* AlGaN2 (P4/mmm), +1% uniaxial strain along [110], other dimensions held: DFT (r2SCAN) static εr 31.5